Q: What does GGA-PBE give for Cd2SSe [Pmn21, no. 31] ((001) biaxial strain, ε = +0.5%) (remark: doubtful)?
A: The direction-averaged hole mass mh (harmonic mean) is 0.226 m_0.

Q: What does GGA-PBEsol give for KLaO6Ti2 [Amm2, no. 38] (lattice parameters set to KLaZr2O6 values)?
A: The direction-averaged hole mass mh (harmonic mean) is 1.429 m_0.